{"compound": "V3Ir5", "space_group": "Amm2", "method": "HSE06", "near-Fermi-level density of states (DOS, window half-width ≈ 0.4 eV) [states/eV per atom]": 0.559}
{"compound": "Ca3InNSb2", "space_group": "Immm", "system": "Sb_In[0], 35 atoms/cell", "method": "r²SCAN", "near-Fermi-level density of states (DOS, window half-width ≈ 0.4 eV) [states/eV per atom]": 0.105}